DFT results

[DFT (PBEsol)] CuGaO2 (Pna21), -2.4% uniaxial strain along [001]: strain energy = 2.792 meV per atom, uniaxial normal stress (compression negative) = -3.035 GPa
[DFT (PBEsol)] LiLuRhSb (F-43m): mean atomic volume = 17.0 A^3/atom
[SevenNet-0 (machine-learned potential)] RbKZnS (F-43m): mean atomic volume = 31.4 A^3/atom
[MS0] W₂MoVTe₈ (P3m1, No. 156), (0001) biaxial strain, ε_∥ = +1.5%, ε_⊥ = 0: net magnetic moment μ = 0.08 Bohr magnetons per atom